Calculated properties

TlInS2-III (P63/mmc) / derived from AMSET without the carriers' screening of phonons (r²SCAN's bands fitted to HSE06's, with spin-orbit coupling), and from the phonons' Boltzmann equation (r²SCAN+rVV10) / peak p-type ZT at 600 K with the lattice thermal conductivity scaled from 300 K 0.35
Al2BiAs (I-42d), temperature: 300, mass of: Bi, mass: 74.9 / Boltzmann equation in r²SCAN+rVV10, with Bi's mass set to 74.9 / relative coherence contribution to the lattice thermal conductivity at 300 K (BTE, r2SCAN, one element's mass changed) 0.51 % / four-phonon contribution to the total scattering rate of heat-carrying phonons at 300 K with one element's mass modified (BTE, r2SCAN) 19.1 % / phonon mean free path at 50% cumulative lattice thermal conductivity at 300 K (BTE, r2SCAN, one element's mass changed) 447.7 nm / κ$_{L}$ along a at 300 K (BTE, r2SCAN, one element's mass modified) 44.99 W/m-K / b-axis lattice thermal conductivity at 300 K (BTE, r2SCAN) with the atomic mass of one element changed 44.99 W/m-K / r²SCAN Boltzmann transport lattice thermal conductivity κ$_{lat}$ along c at 300 K with an artificial mass for one element 40.52 W/m-K